Simulation summary

optB86b-vdW run on Fe5Ru (space group C2/m) finished: density of electronic states g(E) within roughly 0.2 eV on either side of the Fermi level = 0.879 states/eV per atom, DOS spin polarization near EF = 22.50 %, max. atomic spin moment ms = 2.472 μB